DFT results

## low-density non-crystalline InGaZnO4 (mass density 4.75 g/cm³), O atom (bonded to 2 In and 1 Ga; 3.35 Å from the defect) at interstitial H (charge +1; as a hydroxyl; nearest metals In at 2.6 Å, In at 2.6 Å, In at 3.0 Å, Ga at 3.0 Å and Zn at 3.3 Å)
DFT (r2SCAN) results
remark: not checked against measurements; a learned potential made the glass; without the cell's charged background, about 0.2 eV higher per unit of positive charge; with the core hole its sign may differ
O 1s binding energy shift without final-state effects, relative to the O average in the defect-free film: 0.30 eV
initial-state O 1s core-level shift (CLS) from the same atom's binding energy in the pristine structure: 0.12 eV

## gas-phase dissociation dmbd → CH3C(CH2)C(CH)CH3 + H, parent molecule: 2,3-dimethyl-1,3-butadiene
r2SCAN-D4//ωB97X-D3(BJ) results
remark: not checked against measurements
ΔE_diss(0 K): 4.53 eV

## isolated neutral Kr–Re atom pair, lowest electronic state found, relative to the separated-atom limit
scalar-relativistic CCSD(T) results
remark: not checked against measurements; lacks spin-orbit coupling, which matters here
pair interaction energy at an interatomic distance of 3 Å: 0.314 eV
pair interaction energy at an interatomic distance of 3.25 Å: 0.145 eV
pair interaction energy at an interatomic distance of 3.5 Å: 0.054 eV
pair interaction energy at an interatomic distance of 3.75 Å: 0.009 eV

## B32 LiAl(110) with a flat, clean surface, (1×1) surface cell
DFT (r2SCAN) results
remark: not checked against measurements
probability of electron reflection into another band: 0.10

## amorphous SiO2 with 4.1 OH per nm², reaction PhPO3H2 → C6H6O3P* + H* (by O-H scission, opening one of the surface's Si-O bonds; PhPO3H2 = phenylphosphonic acid), 1.45 nm² cell
r2SCAN+rVV10 results
remark: one patch of a glass that a learned potential made; the slab has a lower form
d_TS(H–O) of the bond formed in the reaction: 1.16 angstrom
d_TS(O–Si) of the bond formed in the reaction: 1.77 angstrom
d_TS(O–H) of the bond cleaved in the reaction: 1.26 angstrom
d_TS(O–Si) of the bond cleaved in the reaction: 1.85 angstrom
lower bound on the magnitude of the imaginary vibrational frequency at the transition state: 228 cm^-1

## SiI2N(C(CH3)(NCH(CH3)2))(CH(CH3)2)(ad) on the (100) face of CoSi ending in a mixed Co–Si layer
rev-vdW-DF2 results
remark: some starts fell apart, so it may be short-lived
length of the longest C-N bond within the adsorbed species: 1.55 angstrom
intra-adsorbate N–Si bond length: 1.95 angstrom
length of the longest Si-I bond within the adsorbed species: 2.79 angstrom

## gaseous RuF2Cl2⁺, doublet, cation of: dichlorodifluororuthenium
PBE0-D3(BJ)//ωB97X-D3(BJ) results
electronic energy difference E(quartet) − E(doublet): 0.08 eV

## SiO2/4H-SiC (polar faces), Si atom (bonded to 1 H at 1.70 Å and 3 C at 1.80 to 1.83 Å; bonded to the added H; 6.1 Å into the 4H-SiC from the interface at the Si face (0001) of 4H-SiC) at interstitial H (charge +1; 4.5 Å into the 4H-SiC from the interface at the Si face (0001) of 4H-SiC) in a stack
HSE06 ΔSCF results
remark: atoms' shifts narrowly missed their lab check; one small model of the interface; the frozen core made Si's shifts 12% too large in test molecules
Si 2p BE shift vs. the same atom without the defect: 1.20 eV

## homoepitaxial Rh cluster of 3 atoms on Rh(111), most stable horizontal arrangement
DFT (PBEsol) results
minimum Rh-Rh interatomic distance in the cluster: 2.54 angstrom
closest contact with a surface Rh atom: 2.53 angstrom
total Bader charge of the cluster: 0.05 e
cluster net spin magnetic moment from Hirshfeld analysis: 1.5 μ_B
adhesion energy from a single-point free-cluster reference at the supported geometry (positive if bound): 9.21 eV

## the hcp Ti(0001) / fcc Rh(111) junction, listed from the bottom up, matched at 13:16 surface cells, strained by up to 0.8%, each crystal's close-packed rows turned from the last one's by 14°
LAK + Landauer transport results
remark: the same calculation in r2SCAN missed its lab check; an idealized interface; may not be converged
AR: 2.83 fΩ m²
mean electron reflectivity seen from the lower Ti: 59.9 %
R̄ (incident from top Rh): 88.3 %
specific Landauer conductance (per unit area): 0.2618 ×10¹⁵ S/m²

## CaNiGe2 in Cmcm, orthorhombic, r²SCAN geometry, c < a < b setting
PBEsol + Boltzmann transport with a constant mean free path results
remark: not checked against measurements
[ρ(B) − ρ(0)]/ρ(0) (orbital, B ⊥ J, mean of three axes, Bλ = 100 T nm): 2.2 %
[ρ(B) − ρ(0)]/ρ(0) (orbital, B ⊥ J, mean of three axes, Bλ = 1000 T nm): 49 %
three-axis-averaged longitudinal orbital magnetoresistance at Bλ = 100 T·nm: 1.1 %
three-axis-averaged longitudinal orbital magnetoresistance at Bλ = 1000 T·nm: 17 %

## amorphous In-Ga-Zn-O (In:Ga:Zn = 3:1:1), O atom (bonded to 3 In and 1 Ga; 3.58 Å from the defect) at an O vacancy (charge 0; the missing O was bonded to 3 In; nearest metals In at 1.9 Å, In at 1.9 Å, In at 2.0 Å, Ga at 3.5 Å and In at 3.8 Å)
DFT (r2SCAN) results
remark: such values missed their lab check; a learned potential made the glass
¹⁷O quadrupolar coupling constant C_Q: 2.52 MHz
η (EFG): 0.61

## O_i in a-In-Ga-Zn-O (In:Ga:Zn = 4:2:3), at a site where it rests at charge 0 as a peroxide ion, with O bonded to Ga at 1.96 Å, Zn at 2.07 Å, and O bonded to Zn at 2.19 Å, In at 2.29 Å, In at 2.37 Å
HISS results
remark: a learned potential made the glass; not checked against measurements, and a related check on crystals missed; one site in one model
charge-state transition level (0/2-) under the CBM: 0.82 eV
charge-state transition level (0/2-) referenced to the VBM: 2.37 eV

## ZnO (P63mc) with Se on 6.25% of the O sites (2.6×10²¹ cm⁻³), periodic array of neutral dopants, at the undoped r2SCAN lattice, no spin-orbit coupling
LAK on r2SCAN geometries results
remark: not checked against measurements; the valence band edge is ill-defined
energy of the lowest VBM-derived level in the doped crystal relative to the undoped VBM: -0.095 eV
weight of the lowest split VBM level in the spectral function: 52 %
shift of the second-lowest VBM sublevel (doped − undoped): 0.637 eV
VBM spectral weight (second split component from the bottom): 31 %

## clean Si(001)-(2×1), reaction Ga (adatom) + Si (top layer) → Ga (top layer) + Si (adatom) (an adatom's exchange into the top layer), 2.36 nm² slab cell
transition-state theory on rev-vdW-DF2//r2SCAN+rVV10 results
remark: not checked against measurements; a bare dimer is flat rather than buckled in some state
lg(k/s⁻¹) at 400 °C: 2.6
lg(k/s⁻¹) at 600 °C: 4.9
lg(k/s⁻¹) at 800 °C: 6.4
lg(k/s⁻¹) at 1000 °C: 7.4

## reaction Mo(Cp)* + O* → Mo(cyclo[CCHCHCHCH])* + OH* on Mo(321)
harmonic transition-state theory on RPBE//rev-vdW-DF2 results
200 °C forward rate constant per site at unit coverages, log10(k/s⁻¹): 0.6
300 °C forward rate constant per site at unit coverages, log10(k/s⁻¹): 2.8
400 °C forward rate constant per site at unit coverages, log10(k/s⁻¹): 4.4
log10 of the backward rate constant in site⁻¹ s⁻¹ at 300 °C and unit coverages: 3.5